Simulation summary

## HfOF₂⁻(g) → HfOF(g) + F⁻(g)
ωB97M-V//ωB97X-D3(BJ) results
remark: not checked against measurements
dissociation energy at 0 K: 4.91 eV

## gas-phase dissociation Se(iPr)2⁻ (in loosely held pieces) → Se(iPr) + iPr⁻
ωB97M-V//ωB97X-D3(BJ) results
remark: not checked against measurements; the ion is at best metastable
dissociation energy at 0 K: 2.34 eV

## gas-phase fragmentation of precursor ion Pt(C₂H₄)(CO)₂⁺ to product ion Pt(CO)₂⁺ and neutral C₂H₄
ωB97M-V//ωB97X-D3(BJ) results
remark: not checked against measurements; far from the other functionals
dissociation energy at 0 K: 1.54 eV

## SiH₂(C₂H₄)⁺ → C₂H₄⁺ + SiH₂ (gas phase)
ωB97M-V//ωB97X-D3(BJ) results
remark: not checked against measurements
dissociation energy at 0 K: 3.72 eV

## gas-phase dissociation GeH2(PMe3)⁻ (in loosely held pieces) → GeH(PMe3)⁻ + H
ωB97M-V//ωB97X-D3(BJ) results
remark: not checked against measurements; the ion is at best metastable; a dipole-bound anion wouldn't show in this basis
dissociation energy at 0 K: 2.51 eV

## gas-phase fragmentation of precursor ion W(C₆H₆)(CO)₂⁺ to product ion W(C₆H₆)(CO)⁺ and neutral CO
ωB97M-V//ωB97X-D3(BJ) results
remark: not checked against measurements; far from the other functionals
dissociation energy at 0 K: 1.98 eV

## TiF(NH₃)⁻ + F dissociation channel of isolated TiF₂(NH₃)⁻
ωB97M-V//ωB97X-D3(BJ) results
remark: not checked against measurements; spin-contaminated
dissociation energy at 0 K: 6.44 eV

## AlH₃(NH₃)⁺ → NH₃⁺ + AlH₃ (gas phase)
ωB97M-V//ωB97X-D3(BJ) results
remark: not checked against measurements
dissociation energy at 0 K: 2.33 eV